Computed values

* gas-phase reaction Pb(NMe2)3 → Pb(NMe2)2 + NMe2: PBE0-D3(BJ) r(Pb-N), leaving ligand, reactant geometry 2.288 angstrom, overall Wiberg-Mayer bond order between the leaving ligand and the rest of the complex 0.58, reciprocal of the compliance constant of the bond that breaks 67 N/m, q$_{Bader}$(LG), reactant (LG = leaving group) -0.26 e, electronic bond dissociation energy without fragment relaxation 103 kJ mol⁻¹